{"formula": "FeCoPtNi", "sg": "R3m", "xc": "DFT (PBE)", "remark": "doubtful: the cell and its end members may not have kept one structure", "energy of mixing from FeCo2Ni and FePt2Ni in the R3m structure [meV/atom]": 42.12}